{"compound": "Al diffusion along the (21-31) twin boundary in hcp Ru", "method": "RPBE", "remark": "the same calculation in r2SCAN missed its lab check", "Al–V pair migration energy along [-12-1-3] (Ru sites) [eV]": 1.65, "migration barrier of the pair of substitutional Al and a vacancy on Ru sites (in the plane, perpendicular to [-12-1-3]) [eV]": 1.65, "diffusion barrier of the Al interstitial or interstitialcy along [-12-1-3] [eV]": 1.38, "migration barrier of the Al interstitial or interstitialcy (in the plane, perpendicular to [-12-1-3]) [eV]": 1.83}